## hydroxylated (-111) surface of monoclinic ZrO2 with 4.5 bridging OH groups per nm², Co atom (bonded to 5 C and Co; one of 2 alike) of intact adsorbed dicobalt hexacarbonyl tert-butylacetylene, coverage 0.75 × 10¹⁴ cm⁻²
r2SCAN ΔSCF on r2SCAN+rVV10 geometries results
remark: not checked against measurements; at best metastable, as a reacted form is lower; less sure for a transition metal in a compound
initial-state part of the Co 2p3/2 shift (relative to Co bonded to 5 C and Co in gaseous CCTBA): 0.15 eV